Calculated properties

[r2SCAN] non-crystalline In–Ga–Zn oxide with [In]:[Ga]:[Zn] = 4:1:1, O vacancy (charge +2) (remark: not checked against measurements; a learned potential made the glass; without the cell's charged background, about 0.2 eV higher per unit of positive charge; with the core hole its sign may differ; some sites include a lasting rearrangement of the glass): initial-state O 1s binding-energy shift (averaged over the O within 4 Å of the defect, relative to the same atoms without it, mean over 16 sites) = 0.21 eV, initial-state O 1s binding-energy shift (averaged over the O within 4 Å of the defect, relative to the same atoms without it, lowest of 16 sites) = -0.04 eV, initial-state O 1s binding-energy shift (averaged over the O within 4 Å of the defect, relative to the same atoms without it, highest of 16 sites) = 0.52 eV
[r2SCAN] amorphous In-Ga-Zn oxide (In:Ga:Zn = 1:3:2), O atom (bonded to 2 Ga and 2 Zn; 3.60 Å from the defect) at an O vacancy (charge 0; the missing O was bonded to 1 In and 3 Ga; nearest metals Ga at 1.4 Å, Ga at 1.5 Å, Ga at 2.4 Å, In at 2.4 Å and Ga at 3.2 Å) (remark: not checked against measurements; a learned potential made the glass; with the core hole its sign may differ): initial-state O 1s binding-energy shift (relative to its element's mean in the defect-free film) = 0.71 eV, initial-state O 1s binding-energy shift (relative to the same atom without the defect) = -0.07 eV
[r2SCAN] InGaZnO₄ in a low-density amorphous state at 4.75 g/cm³, O atom (bonded to 3 In; 3.11 Å from the defect) at an O vacancy holding one H (charge +1; as H on metal; the missing O was bonded to 2 In and 1 Zn; nearest metals In at 1.7 Å, In at 2.4 Å, Ga at 3.1 Å, Zn at 3.3 Å and In at 3.6 Å) (remark: not checked against measurements; a learned potential made the glass; without the cell's charged background, about 0.2 eV higher per unit of positive charge; with the core hole its sign may differ): initial-state O 1s binding-energy shift (relative to its element's mean in the defect-free film) = 0.03 eV, initial-state O 1s binding-energy shift (relative to the same atom without the defect) = 0.00 eV
[r2SCAN] non-crystalline In–Ga–Zn oxide with [In]:[Ga]:[Zn] = 1:1:2, O atom (bonded to 1 In, 1 Ga and 2 Zn; 2.61 Å from the defect) at an O vacancy holding one H (charge -1; as H on metal; the missing O was bonded to 1 In, 1 Ga and 2 Zn; nearest metals Zn at 2.1 Å, In at 2.3 Å, Zn at 2.3 Å, Ga at 2.5 Å and Ga at 3.4 Å) (remark: not checked against measurements; a learned potential made the glass; metals trap two of the electrons, and in HSE06 such forms are almost never as stable as charge +1; includes a lasting rearrangement of the glass; without the cell's charged background, about 0.2 eV higher per unit of positive charge; with the core hole its sign may differ): initial-state O 1s binding-energy shift (relative to its element's mean in the defect-free film) = -0.01 eV, initial-state O 1s binding-energy shift (relative to the same atom without the defect) = -0.80 eV
[r2SCAN] non-crystalline In–Ga–Zn oxide with [In]:[Ga]:[Zn] = 3:1:1, O atom (bonded to 3 In and 1 Zn; 3.08 Å from the defect) at an O vacancy holding two H (charge 0; as two H on metals; the missing O was bonded to 1 In and 3 Zn; nearest metals Zn at 1.9 Å, Zn at 2.1 Å, In at 2.1 Å, Zn at 2.8 Å and Zn at 3.3 Å) (remark: not checked against measurements; a learned potential made the glass; with the core hole its sign may differ): initial-state O 1s binding-energy shift (relative to its element's mean in the defect-free film) = 0.34 eV, initial-state O 1s binding-energy shift (relative to the same atom without the defect) = -0.17 eV
[r2SCAN] a-Ga-Zn-O (cation ratio Ga:Zn = 1:2), O atom (bonded to 1 Ga and 2 Zn; 3.60 Å from the defect) at an O vacancy holding one H (charge -1; as H on metal; the missing O was bonded to 2 Ga and 2 Zn; nearest metals Ga at 1.8 Å, Zn at 2.6 Å, Zn at 2.8 Å, Zn at 3.3 Å and Zn at 3.4 Å) (remark: not checked against measurements; a learned potential made the glass; metals trap two of the electrons, and in HSE06 such forms are almost never as stable as charge +1; includes a lasting rearrangement of the glass; without the cell's charged background, about 0.2 eV higher per unit of positive charge; with the core hole its sign may differ): initial-state O 1s binding-energy shift (relative to its element's mean in the defect-free film) = -0.24 eV, initial-state O 1s binding-energy shift (relative to the same atom without the defect) = -0.16 eV
[r2SCAN] Ga₂O₃ in the amorphous phase, O atom (bonded to 2 Ga; to 3 Ga without the defect; 1.92 Å from the defect) at interstitial H (charge +1; as a hydroxyl; nearest metals Ga at 2.4 Å, Ga at 2.5 Å, Ga at 2.7 Å, Ga at 3.1 Å and Ga at 3.3 Å) (remark: not checked against measurements; a learned potential made the glass; includes a lasting rearrangement of the glass; without the cell's charged background, about 0.2 eV higher per unit of positive charge; with the core hole its sign may differ): initial-state O 1s binding-energy shift (relative to its element's mean in the defect-free film) = -0.74 eV, initial-state O 1s binding-energy shift (relative to the same atom without the defect) = -1.08 eV
[r2SCAN] non-crystalline In–Ga–Zn oxide with [In]:[Ga]:[Zn] = 1:3:6, O atom (bonded to 1 Ga and 3 Zn; 3.74 Å from the defect) at interstitial H (charge -1; as a hydroxyl; nearest metals Zn at 2.4 Å, Zn at 2.5 Å, Zn at 2.6 Å, Ga at 2.6 Å and Zn at 3.0 Å) (remark: not checked against measurements; a learned potential made the glass; metals trap two of the electrons, and in HSE06 such forms are almost never as stable as charge +1; includes a lasting rearrangement of the glass; without the cell's charged background, about 0.2 eV higher per unit of positive charge; with the core hole its sign may differ): initial-state O 1s binding-energy shift (relative to its element's mean in the defect-free film) = 0.06 eV, initial-state O 1s binding-energy shift (relative to the same atom without the defect) = -0.23 eV
[r2SCAN] non-crystalline In–Ga–Zn oxide with [In]:[Ga]:[Zn] = 5:1:3, O atom (bonded to 3 In; 3.13 Å from the defect) at interstitial H (charge -1; as a hydroxyl; nearest metals In at 2.4 Å, In at 2.6 Å, In at 2.6 Å, Ga at 2.7 Å and In at 3.0 Å) (remark: not checked against measurements; a learned potential made the glass; the structure isn't a minimum in HSE06; it may ionize in a larger cell; metals trap two of the electrons, and in HSE06 such forms are almost never as stable as charge +1; without the cell's charged background, about 0.2 eV higher per unit of positive charge; with the core hole its sign may differ): initial-state O 1s binding-energy shift (relative to its element's mean in the defect-free film) = -0.29 eV, initial-state O 1s binding-energy shift (relative to the same atom without the defect) = -0.25 eV
[r2SCAN] non-crystalline In–Ga–Zn oxide with [In]:[Ga]:[Zn] = 3:2:1, O atom (bonded to 3 Ga; 3.18 Å from the defect) at interstitial H (charge +1; as a hydroxyl; nearest metals Ga at 2.4 Å, Zn at 2.5 Å, Ga at 3.1 Å, In at 3.2 Å and Zn at 3.7 Å) (remark: not checked against measurements; a learned potential made the glass; without the cell's charged background, about 0.2 eV higher per unit of positive charge; with the core hole its sign may differ): initial-state O 1s binding-energy shift (relative to its element's mean in the defect-free film) = 0.28 eV, initial-state O 1s binding-energy shift (relative to the same atom without the defect) = 0.08 eV
[r2SCAN] non-crystalline In–Ga–Zn oxide with [In]:[Ga]:[Zn] = 2:1:3, O atom (bonded to 1 In, 1 Ga and 2 Zn; 3.83 Å from the defect) at an O vacancy holding one H (charge -1; as H on metal; the missing O was bonded to 2 In, 1 Ga and 1 Zn; nearest metals In at 2.1 Å, Zn at 2.1 Å, Ga at 2.1 Å, In at 2.2 Å and Zn at 3.3 Å) (remark: not checked against measurements; a learned potential made the glass; metals trap two of the electrons, and in HSE06 such forms are almost never as stable as charge +1; includes a lasting rearrangement of the glass; without the cell's charged background, about 0.2 eV higher per unit of positive charge; with the core hole its sign may differ): initial-state O 1s binding-energy shift (relative to its element's mean in the defect-free film) = 0.07 eV, initial-state O 1s binding-energy shift (relative to the same atom without the defect) = -0.33 eV
[r2SCAN] amorphous In-Ga-Zn oxide (In:Ga:Zn = 10:1:1), O atom (bonded to 3 In and 1 Ga; 2.87 Å from the defect) at an O vacancy holding one H (charge +1; as H on metal; the missing O was bonded to 2 In and 1 Ga; nearest metals Ga at 2.0 Å, In at 2.4 Å, In at 2.7 Å, In at 3.1 Å and In at 3.3 Å) (remark: not checked against measurements; a learned potential made the glass; without the cell's charged background, about 0.2 eV higher per unit of positive charge; with the core hole its sign may differ): initial-state O 1s binding-energy shift (relative to its element's mean in the defect-free film) = 0.23 eV, initial-state O 1s binding-energy shift (relative to the same atom without the defect) = 0.17 eV
[r2SCAN] non-crystalline In–Ga–Zn oxide with [In]:[Ga]:[Zn] = 2:1:2, O atom (bonded to 1 Ga and 3 Zn; 3.11 Å from the defect) at interstitial H (charge +1; as a hydroxyl; nearest metals Ga at 2.4 Å, In at 2.4 Å, In at 2.7 Å, Zn at 2.8 Å and Zn at 3.0 Å) (remark: not checked against measurements; a learned potential made the glass; without the cell's charged background, about 0.2 eV higher per unit of positive charge; with the core hole its sign may differ): initial-state O 1s binding-energy shift (relative to its element's mean in the defect-free film) = 0.62 eV, initial-state O 1s binding-energy shift (relative to the same atom without the defect) = 0.56 eV
[r2SCAN] non-crystalline In–Ga–Zn oxide with [In]:[Ga]:[Zn] = 2:1:1, O atom (bonded to 3 In and 1 Zn; 3.13 Å from the defect) at an O vacancy (charge 0; the missing O was bonded to 2 In and 2 Zn; nearest metals Zn at 1.6 Å, In at 1.9 Å, In at 2.2 Å, Zn at 2.4 Å and In at 3.5 Å) (remark: not checked against measurements; a learned potential made the glass; with the core hole its sign may differ): initial-state O 1s binding-energy shift (relative to its element's mean in the defect-free film) = 0.45 eV, initial-state O 1s binding-energy shift (relative to the same atom without the defect) = 0.34 eV
[r2SCAN] a-In-Zn-O (cation ratio In:Zn = 1:1), O atom (bonded to 3 In and 1 Zn; 3.05 Å from the defect) at an O vacancy (charge +2; the missing O was bonded to 2 In and 1 Zn; nearest metals In at 2.0 Å, In at 2.1 Å, Zn at 2.8 Å, Zn at 3.3 Å and Zn at 3.5 Å) (remark: not checked against measurements; a learned potential made the glass; without the cell's charged background, about 0.2 eV higher per unit of positive charge; with the core hole its sign may differ): initial-state O 1s binding-energy shift (relative to its element's mean in the defect-free film) = 0.28 eV, initial-state O 1s binding-energy shift (relative to the same atom without the defect) = 0.18 eV
[r2SCAN] amorphous In-Ga-Zn oxide (In:Ga:Zn = 4:2:3), O atom (bonded to 2 In and 1 Ga; 3.14 Å from the defect) at an O vacancy (charge 0; the missing O was bonded to 3 In and 1 Zn; nearest metals In at 1.7 Å, In at 2.1 Å, Zn at 2.4 Å, In at 2.7 Å and Zn at 3.1 Å) (remark: not checked against measurements; a learned potential made the glass; it may ionize in a larger cell; with the core hole its sign may differ): initial-state O 1s binding-energy shift (relative to its element's mean in the defect-free film) = -0.34 eV, initial-state O 1s binding-energy shift (relative to the same atom without the defect) = -0.04 eV
[r2SCAN] non-crystalline In–Ga–Zn oxide with [In]:[Ga]:[Zn] = 1:4:1, O atom (bonded to 2 Ga and 1 Zn; 3.02 Å from the defect) at an O vacancy (charge 0; the missing O was bonded to 3 Ga; nearest metals Ga at 1.6 Å, Ga at 1.7 Å, Ga at 2.4 Å, Ga at 2.8 Å and Ga at 3.2 Å) (remark: not checked against measurements; a learned potential made the glass; with the core hole its sign may differ): initial-state O 1s binding-energy shift (relative to its element's mean in the defect-free film) = -0.01 eV, initial-state O 1s binding-energy shift (relative to the same atom without the defect) = 0.01 eV
[r2SCAN] a-In-Zn-O (cation ratio In:Zn = 1:3), O atom (neighbours Zn at 1.94 Å (which has 5 O), Zn at 1.99 Å (4 O), Zn at 2.00 Å (4 O), Zn at 2.01 Å (4 O)), sample 3, generated by quenching, no defect introduced (remark: not checked against measurements; a learned potential made the glass): initial-state O 1s binding-energy shift (relative to its element's mean in the defect-free film) = 0.36 eV
[r2SCAN] a-In-Ga-O (cation ratio In:Ga = 2:1), O atom (bonded to 2 In and 2 Ga; 2.71 Å from the defect) at an O vacancy (charge 0; the missing O was bonded to 1 In and 2 Ga; nearest metals Ga at 2.0 Å, In at 2.1 Å, Ga at 2.3 Å, In at 2.4 Å and In at 3.2 Å) (remark: not checked against measurements; a learned potential made the glass; with the core hole its sign may differ): initial-state O 1s binding-energy shift (relative to its element's mean in the defect-free film) = 0.26 eV, initial-state O 1s binding-energy shift (relative to the same atom without the defect) = 0.09 eV
[r2SCAN] a-In-Ga-O (cation ratio In:Ga = 3:1), O atom (bonded to 3 In; 3.77 Å from the defect) at interstitial H (charge -1; as a hydroxyl; nearest metals In at 2.6 Å, In at 2.8 Å, In at 2.8 Å, In at 2.9 Å and Ga at 3.0 Å) (remark: not checked against measurements; a learned potential made the glass; the structure isn't a minimum in HSE06; it may ionize in a larger cell; metals trap two of the electrons, and in HSE06 such forms are almost never as stable as charge +1; includes a lasting rearrangement of the glass; without the cell's charged background, about 0.2 eV higher per unit of positive charge; with the core hole its sign may differ): initial-state O 1s binding-energy shift (relative to its element's mean in the defect-free film) = -0.44 eV, initial-state O 1s binding-energy shift (relative to the same atom without the defect) = -0.16 eV
[r2SCAN] amorphous Ga-Zn oxide (Ga:Zn = 1:1), O atom (bonded to 2 Ga and 1 Zn; 3.62 Å from the defect) at interstitial H (charge -1; as a hydroxyl; nearest metals Ga at 2.5 Å, Ga at 2.5 Å, Zn at 2.5 Å, Zn at 2.6 Å and Zn at 2.8 Å) (remark: not checked against measurements; a learned potential made the glass; metals trap two of the electrons, and in HSE06 such forms are almost never as stable as charge +1; without the cell's charged background, about 0.2 eV higher per unit of positive charge; with the core hole its sign may differ): initial-state O 1s binding-energy shift (relative to its element's mean in the defect-free film) = 0.27 eV, initial-state O 1s binding-energy shift (relative to the same atom without the defect) = -0.11 eV
[r2SCAN] non-crystalline In–Ga–Zn oxide with [In]:[Ga]:[Zn] = 1:1:4, O atom (bonded to 2 In, 1 Ga and 1 Zn; 2.78 Å from the defect) at an O vacancy holding one H (charge +1; as H on metal; the missing O was bonded to 1 Ga and 3 Zn; nearest metals Ga at 1.7 Å, Zn at 1.9 Å, Zn at 2.5 Å, Zn at 2.6 Å and Zn at 3.2 Å) (remark: not checked against measurements; a learned potential made the glass; includes a lasting rearrangement of the glass; without the cell's charged background, about 0.2 eV higher per unit of positive charge; with the core hole its sign may differ): initial-state O 1s binding-energy shift (relative to its element's mean in the defect-free film) = 0.09 eV, initial-state O 1s binding-energy shift (relative to the same atom without the defect) = -0.52 eV
[r2SCAN] a-In-Zn-O (cation ratio In:Zn = 5:1), O atom (neighbours Zn at 2.07 Å (which has 5 O), In at 2.10 Å (4 O), In at 2.21 Å (5 O), In at 2.22 Å (5 O); 3.75 Å from the defect) at interstitial H (charge -1; as H on metal; nearest metals In at 1.9 Å, In at 1.9 Å, Zn at 2.8 Å, Zn at 2.9 Å and In at 3.1 Å) (remark: not checked against measurements; a learned potential made the glass; usually not the lowest form at this charge; includes a lasting rearrangement of the glass; without the cell's charged background, about 0.2 eV higher per unit of positive charge; with the core hole its sign may differ): initial-state O 1s binding-energy shift (relative to its element's mean in the defect-free film) = -0.19 eV, initial-state O 1s binding-energy shift (relative to the same atom without the defect) = -0.56 eV
[r2SCAN] non-crystalline In–Ga–Zn oxide with [In]:[Ga]:[Zn] = 2:2:1, O atom (bonded to 2 In and 1 Ga; 2.51 Å from the defect) at interstitial H (charge -1; as H on metal; nearest metals In at 1.9 Å, In at 2.0 Å, Ga at 2.8 Å, Ga at 3.0 Å and In at 3.3 Å) (remark: not checked against measurements; a learned potential made the glass; usually not the lowest form at this charge; without the cell's charged background, about 0.2 eV higher per unit of positive charge; with the core hole its sign may differ): initial-state O 1s binding-energy shift (relative to its element's mean in the defect-free film) = -0.64 eV, initial-state O 1s binding-energy shift (relative to the same atom without the defect) = -0.21 eV